First-principles data

Task: estimate the LDA result for Zr2Pt2S2Te3Se3 in Cm (remark: doubtful: it includes the strain energy of another functional's geometry).
Answer: energy of mixing from ZrPtSSe3 and ZrPtSTe3 in the Pm structure 13.40 meV/atom